clean nickel (111) surface, ordered monolayer of the phosphonic acid C8H19O3P (R-PO(OH)2 → RPO3* + H2, R = octyl), 4.81 molecules per square nanometre, with 1 in the computational cell by optB88-vdW on rev-vdW-DF2 geometries (remark: not checked against measurements; uncertain by about 0.2 μB) → change in the ferromagnetic slab's spin magnetic moment on monolayer formation 0.7 μB per molecule
clean cobalt (0001) surface, ordered monolayer of the alkyne C12H5F17 (R-C≡CH → RCC* + ½ H2, R = 1H,1H,2H,2H-perfluorodecyl), 3.81 molecules per square nanometre, with 2 in the computational cell by r2SCAN+rVV10 on rev-vdW-DF2 geometries (remark: not checked against measurements; uncertain by about 0.2 μB) → change in the ferromagnetic slab's spin magnetic moment on monolayer formation -0.4 μB per molecule